Computed values

Calculations on Y₂SiO₄S (space group Pbcm) with r²SCAN yield a 4d-projected electron count per Y site in the occupied bands of 1.3, a DOS-weighted average of E − E_VBM over occupied Y 4d states of -4.79 eV, a 3p-projected electron count per Si site in the occupied bands of 0.9, a DOS-weighted average of E − E_VBM over occupied Si 3p states of -6.83 eV, a 2p-projected electron count per O site in the occupied bands of 5.0 and a DOS-weighted average of E − E_VBM over occupied O 2p states of -5.24 eV.
With r2SCAN+rVV10, we obtain for Cs4La3BiS8 (space group R-3m) a 5p-projected electron count per Cs site in the occupied bands of 6.0, a DOS-weighted average of E − E_VBM over occupied Cs 5p states of -7.80 eV, a 5d-projected electron count per La site in the occupied bands of 1.7, a 4f-projected electron count per La site in the occupied bands of 0.2, a DOS-weighted average of E − E_VBM over occupied La 4f states of -0.70 eV and a 6s-projected electron count per Bi site in the occupied bands of 2.0.
With r2SCAN+rVV10, we obtain for C₉H₁₂O₈Zn (space group P-1) a pressure derivative of the band gap of -153 meV/GPa, a calculated V(dE_g/dV) of 2.95 eV, a calculated V(∂E_g^dir/∂V) of 2.72 eV and a hydrostatic bulk modulus of 19.3 GPa.
With r2SCAN+U, we obtain for Cu3Co(OH)6Cl2 (space group C2/m) a nearest-neighbour O–H distance of 0.98 Å, a nearest-neighbour Cu–O distance of 1.97 Å, a nearest-neighbour Co–O distance of 2.11 Å and a nearest-neighbour H–Cl distance of 2.11 Å.
With r2SCAN+rVV10, we obtain for C13H15Cl2NO (space group P21) an avg. Bader charge (C) of 0.14 e, an avg. Bader charge (H) of 0.08 e, an avg. Bader charge (O) of -1.26 e, an avg. Bader charge (N) of -1.30 e and an avg. Bader charge (Cl) of -0.22 e.
With r²SCAN, we obtain for Li₂SrSiS₄ (space group I-42m) a formation enthalpy of -1.6 eV atom⁻¹.
With r²SCAN, we obtain for Sc₂NiPt (space group Fm-3m) an ε_2^inter(3 eV) of 7.6 and an ε_2^inter(5 eV) of 12.
With r²SCAN, we obtain for Fe₃Ni (space group P4/mmm) (remark: elastically unstable) a second-order elastic constant C11 of 280 GPa, a second-order elastic constant C12 of 80.6 GPa, a second-order elastic constant C13 of 156 GPa, a second-order elastic constant C33 of 273 GPa, a second-order elastic constant C44 of 57.5 GPa and a second-order elastic constant C66 of -1.9 GPa.